Calculated properties

* amorphous InGaZnO4 (cooled at 270 K/ps), Zn atom (bonded to 4 O; 3.74 Å from the defect) at an O vacancy (charge 0; the missing O was bonded to 2 In and 1 Ga; nearest metals In at 1.0 Å, In at 2.2 Å, Ga at 2.9 Å, Ga at 3.4 Å and Zn at 3.7 Å): HSE06 on r2SCAN geometries (remark: such values missed their lab check; a learned potential made the glass; the structure isn't a minimum in HSE06) quadrupole coupling C_Q of ⁶⁷Zn 16.3 MHz